DFT results

Task: estimate the r2SCAN+rVV10 result for a film of hafnium nitride (100) on calcium molybdate (001).
Answer: shortest distance across the interface 1.95 angstrom and interfacial dipole shift -1.90 eV

Q: What does r2SCAN+rVV10 give for a nickel(111)/tin dioxide (101) stack?
A: The interfacial distance is 1.48 angstrom.

Q: What does r2SCAN+rVV10 give for a film of sodium hydride (100) on indium phosphide (110)?
A: The ideal work of separation is 0.533 J m⁻², the shortest distance across the interface is 1.87 angstrom and the interfacial dipole shift is -2.06 eV.

Task: estimate the r2SCAN+rVV10 result for a film of strontium peroxide (001) on aluminum nitride (10-10).
Answer: ideal work of separation 1.38 J m⁻², shortest distance across the interface 1.55 angstrom and interfacial dipole shift -0.939 eV

Q: What does DFT-r2SCAN give for the Ga2AsSb(001)/beryllium interface?
A: The interface energy E_int is 1.43 J m⁻².

Q: What does r2SCAN+rVV10 give for a film of dinickel boride (101) on gold(111), coincidence cell 2?
A: The ideal work of separation is 3.01 J m⁻², the shortest distance across the interface is 2.22 angstrom and the contact potential difference is -0.286 eV.

Q: What does r2SCAN+rVV10 give for Fm-3m ScB12(111) on Pnma GeS(100), fit 2 (remark: this method failed a lab check: work of separation)?
A: The ideal work of separation is 1.37 J m⁻².

Task: estimate the r2SCAN+rVV10 result for I4/mmm Bi2O2Te(112) on P63/mmc MoSe2(0001).
Answer: ideal work of separation 0.391 J m⁻², shortest distance across the interface 3.35 angstrom and interfacial dipole shift -0.111 eV

Q: What does r2SCAN+rVV10 with HSE06 band edges give for a vertical tungsten disulfide/hafnium nitride iodide heterostructure of monolayers?
A: The Ec(WS2) - Ec(HfNI) is 0.0623 eV.

Task: estimate the r2SCAN+rVV10 result for a film of SrGd2O4(001) on calcium fluoride (111).
Answer: ideal work of separation 0.975 J m⁻², shortest distance across the interface 2.32 angstrom and interfacial dipole shift 0.0782 eV

Task: estimate the r2SCAN+rVV10 with HSE06 band edges result for Fm-3m MgO(100) on P21/c As2Se3(010).
Answer: Ev(MgO) - Ev(As2Se3) -0.778 eV and Ec(MgO) - Ec(As2Se3) 3.95 eV

Q: What does r2SCAN+rVV10 give for tsumoite (bismuth monotelluride)?
A: The W_adh with MgO(001) (DFT, r²SCAN+rVV10) is 0.31 J m⁻² and the excess energy per unit area of the interface with MgO(001) (r²SCAN with rVV10 nonlocal correlation) is 1.11 J m⁻².